[Ru(H2O)6]^3+ + NCS^- <=> [Ru(NCS)(H2O)5]^2+ + H2O (aqueous), ligand, in any protonation state: thiocyanate by ωB97M-V/C-PCM//B3LYP-D4 with no outer waters (remark: the same calculation in ωB97M-V/SMD missed its lab check) => log10 K_assoc at T = 25 °C 17.5
oxygen vacancy (V_O) close to the interface between amorphous HfO2 and amorphous InGaZn4O7, 2.9 Å into the amorphous InGaZn4O7 from interface 2, at a site bonded to 1 Ga + 3 Zn by HSE06 (remark: one site in one model; one charge is only metastable; the glass itself may hold the carrier; this method missed its lab check; includes rebonding) => energy of the vertical 0 → +1 charge transition level measured from the valence band edge of amorphous InGaZn4O7 1.64 eV, lattice relaxation energy following the vertical 0 → +1 transition 1.14 eV, configuration-coordinate difference ΔQ between the +1 and 0 charge states 9.1 amu^½ Å